Simulation summary

Q: What does PET-OMat-S (machine-learned potential) give for Pd3Ni3Ge2Si (Pm, No. 6)?
A: The atomic volume is 13.6 Å³ per atom.

Task: estimate the LDA result for SnBiSbTe4 (R3m, No. 160) (remark: doubtful: the gap is so narrow that the bands may be inverted).
Answer: electron effective mass m* 0.10 m_0

Task: estimate the PET-OMAD-S (machine-learned potential) result for the (100) surface plane of AgCu2AuSn2 (I4mm, No. 107) (thickness t = 6.2 Å).
Answer: γ_surf 0.92 J m⁻²

Task: estimate the HSE03 result for Al6P3As2Sb (C2).
Answer: calculated band gap 1.47 eV

Task: estimate the PBEsol+D3(BJ) result for InAl2N3 (Cm, No. 8).
Answer: formation energy from the elements -1.15 eV/atom

Q: What does PBEsol give for v_N^{0} (site 1 of 3) in Sc6In2GaN9 (P-31m, No. 162) (36-atom host supercell, chemical potentials taken from the elemental phases) (remark: doubtful: it includes the strain energy of another functional's geometry)?
A: The E_f is 2.76 eV.

Q: What does PET-OMat-S (machine-learned potential) give for CaBe2CS (P3m1, No. 156)?
A: The atomic volume is 12.9 Å³ per atom.

Q: What does PBEsol give for Sb_Ga^{0} in InGaAl2Sb4 (Pm, No. 6) (32-atom host supercell, chemical potentials taken from the elemental phases)?
A: The E_f is 1.51 eV.

Task: estimate the HSE06 result for the (11-20) surface plane of Al2PAs (R3m, No. 160) (thickness t = 11.8 Å).
Answer: electron affinity χ 4.22 eV

Q: What does PBEsol give for zirconium mononitride (ZrN) (Immm, No. 71)?
A: The unit cell dimension a is 3.220 Å, the cell parameter along the b axis is 3.221 Å, the length of lattice vector c is 4.553 Å, the ρ_calc is 7.400 g/cc, the average nearest-neighbor distance ⟨dNN⟩ is 2.277 Å and the average distance from Zr to its 6 nearest neighbors is 2.277 Å.
As measured, ZrN (phase not stated) has a density of 7.09 g/cm³ (cubic).

Q: What does PBE give for the (110) surface plane of HfZr2N3 (I4/mmm, No. 139) (thickness t = 4.5 Å)?
A: The work function Φ is 1.78 eV.

Q: What does PBEsol give for the (010) surface of TaNbC2 (C2/m) (6.3 Å film)?
A: The density of states within about 0.2 eV of the Fermi energy is 0.421 states/eV per atom.

Task: estimate the PBEsol result for Hg2TeSe (P-4m2, No. 115).
Answer: formation energy referenced to the F-43m phases of HgTe and HgSe 10.75 meV atom⁻¹

Q: What does PBEsol give for the (100) surface plane of elemental tin (Sn) (Imma, No. 74) (thickness t = 8.6 Å) (remark: doubtful: it includes the strain energy of another functional's geometry)?
A: The γ_surf is 0.55 J m⁻².
Experimentally, Sn (I41/amd) has a mean surface energy of 0.69 J/m².

Q: What does HSE06@PBE give for a nanosheet of HfZr2S6 (C2/m, No. 12) (1L nanosheet)?
A: The electron affinity χ is 4.84 eV.

Task: estimate the MACE-MPA-0 (machine-learned potential) result for Va_S^{0} (next to 3 W) in WVS4 (P-6m2, No. 187) (24-atom host supercell, chemical potentials taken from the elemental phases) (remark: doubtful: it includes the strain energy of another functional's geometry).
Answer: E_f 2.63 eV